Computed values

Nb2CN in Cmc21, no. 36 by DFT-PBEsol -> density of electronic states g(E) within roughly 0.2 eV on either side of the Fermi level 0.504 states/eV per atom
ZrNiGe in P63mc, (10-10) surface, 7.1 Å film by HSEsol -> density of electronic states g(E) within roughly 0.2 eV on either side of the Fermi level 0.384 states/eV per atom
Ti2Se in C2/m, no. 12, (100) face, thickness t = 20.6 Å by DFT (LDA) -> density of electronic states g(E) within roughly 0.2 eV on either side of the Fermi level 1.071 states/eV per atom
ScPtSn, (10-10) film, about 8 Å thick, with Cu for the outermost Pt by DFT-HSE06 -> density of electronic states g(E) within roughly 0.2 eV on either side of the Fermi level 0.575 states/eV per atom
TaTiSb in I4/mmm, no. 139, (001) face, thickness t = 14.3 Å by DFT-HSE06 -> density of electronic states g(E) within roughly 0.2 eV on either side of the Fermi level 0.514 states/eV per atom
AuPd5Mg4 in P4/mmm, no. 123, (110) face, thickness t = 9.1 Å by DFT-HSE06 (remark: doubtful) -> density of electronic states g(E) within roughly 0.2 eV on either side of the Fermi level 0.313 states/eV per atom
GaTi3 in Pmmn, no. 59 by DFT-r2SCAN -> density of electronic states g(E) within roughly 0.2 eV on either side of the Fermi level 0.765 states/eV per atom
CuPdHf4 in P4/mmm, no. 123 by N12 -> density of electronic states g(E) within roughly 0.2 eV on either side of the Fermi level 0.629 states/eV per atom
NbTiSi4 in C2/m, no. 12, (100) face, thickness t = 13.6 Å by DFT-r2SCAN -> density of electronic states g(E) within roughly 0.2 eV on either side of the Fermi level 0.546 states/eV per atom
AlZn2CaSi in Imm2, no. 44, (010) face, thickness t = 12.3 Å by DFT-PBEsol (remark: doubtful) -> density of electronic states g(E) within roughly 0.2 eV on either side of the Fermi level 0.329 states/eV per atom
MgTaRu2 in Fm-3m by r2SCAN+rVV10 -> density of electronic states g(E) within roughly 0.2 eV on either side of the Fermi level 0.720 states/eV per atom, Fermi velocity averaged over the Fermi surface 4.230 10⁵ m/s
InTi2N in R3m, no. 160, (11-20) face, thickness t = 6.1 Å by DFT-PBEsol -> density of electronic states g(E) within roughly 0.2 eV on either side of the Fermi level 0.672 states/eV per atom
W8Cr in I4/mmm by DFT-r2SCAN -> density of electronic states g(E) within roughly 0.2 eV on either side of the Fermi level 0.431 states/eV per atom
CuAg4La5 in P4/mmm, no. 123 by DFT-HSE06 -> density of electronic states g(E) within roughly 0.2 eV on either side of the Fermi level 0.669 states/eV per atom
V3Co7 in C2/m by DFT (LDA) -> density of electronic states g(E) within roughly 0.2 eV on either side of the Fermi level 0.996 states/eV per atom
Mg2B in C2/m, no. 12 by DFT (LDA) -> density of electronic states g(E) within roughly 0.2 eV on either side of the Fermi level 0.316 states/eV per atom